| formula | system | method | remark | result |
|---|---|---|---|---|
| the aqueous oxidation of the Ge-S bond of GeH2(OH)-SGeH3 (a cluster model of GeS2) by H2O2 | 3 further explicit waters, etchant at 1 mol/L, multistep oxidation | ωB97M-V/SMD//B3LYP-D4 | this method missed its lab check; probably too high, as this functional overestimates saddles with a long O-O bond | electronic energy of the first transition state relative to the separated reactants (S-O forms, O-O breaks and 2 H transfers) 112.5 kJ/mol |
| the aqueous cleavage of the Ge-Sn bond of GeH3-SnH3 (a cluster model of GeSn) by HF2⁻ | 3 further explicit waters, etchant at 1 mol/L, direct path with no adduct | ωB97M-V/SMD//B3LYP-D4 | this method missed its lab check; no saddle was found, so a constrained structure stands in for it | electronic energy of the first transition state relative to the separated reactants (Ge-F forms and Ge-Sn breaks) 72.9 kJ/mol; electronic energy change from the separated reactants to the second transition state, in which a new Ge–O bond is formed 73.2 kJ/mol |
| Si–H bond cleavage in Si(OH)F₂-H by F⁻ in aqueous solution | 1 M etchant, 3 more waters treated explicitly, associative channel | ωB97M-V/SMD//B3LYP-D4 | this method missed its lab check; no saddle was found, so a constrained structure stands in for it | electronic energy of transition state 1 (silicon–fluorine bond formation) referenced to the infinitely separated reactants -36.1 kJ/mol |
| Si–Ge bond cleavage in SiH₂(GeH₃)-GeH₃ (a cluster model of SiGe) by aqueous F⁻ in the presence of NH₄⁺ | direct mechanism with no adduct intermediate, 3 additional explicit waters, preformed etchant complex at 1 mol/L | ωB97M-V/SMD//B3LYP-D4 | this method missed its lab check; no saddle was found, so a constrained structure stands in for it | electronic energy of the first transition state relative to the separated reactants (Si-F forms and Si-Ge breaks) 48.9 kJ/mol; electronic energy change from the separated reactants to the second transition state, in which a new Si–O bond is formed 23.0 kJ/mol |
| the aqueous cleavage of the Si-O bond of SiF2-O in the ring SiF2O(SiH2O) (a cluster model of strained SiO2) by HF | 3 further explicit waters, etchant at 1 mol/L, associative path | ωB97M-V/SMD//B3LYP-D4 | this method missed its lab check; no saddle was found, so a constrained structure stands in for it | electronic energy of the first transition state (Si–O bond formation with 2 hydrogen transfers) with respect to the isolated reactants -15.4 kJ/mol |
| Ge–H cleavage of GeH(GeH₃)₂-H by OH⁻ (germanium cluster model, aqueous) | 1 further explicit water, etchant at 1 mol/L, direct path with no adduct | ωB97M-V/SMD//B3LYP-D4 | this method missed its lab check; no saddle was found, so a constrained structure stands in for it; with so few waters the separated reactants lie too high, so the etchant seems too reactive | electronic energy of the first transition state relative to the separated reactants (Ge-O forms and Ge-H breaks) 61.7 kJ/mol |
| In-As bond oxidation in an aqueous medium with H₂O₂ as the oxidizing agent (InAs represented by an InCl₂(H₂O)-AsH₂ cluster) | microsolvated by 3 additional H2O, c(etchant) = 1 mol/L, oxidation in multiple steps | ωB97M-V/SMD//B3LYP-D4 | this method missed its lab check; probably too high, as this functional overestimates saddles with a long O-O bond; includes the metal's uptake of water; the metal may hold too few waters | electronic energy of the first transition state relative to the separated reactants (As-O forms, O-O breaks and 3 H transfers) 62.5 kJ/mol |
| the aqueous oxidation of the Si-Si bond of Si(OH)3-SiH2OH (a cluster model of silicon) by HO2⁻ | 3 further explicit waters, etchant at 1 mol/L, multistep oxidation | ωB97M-V/SMD//B3LYP-D4 | this method missed its lab check; no saddle was found, so a constrained structure stands in for it | electronic energy of transition state 1 (silicon–oxygen bond formation) referenced to the infinitely separated reactants -52.6 kJ/mol |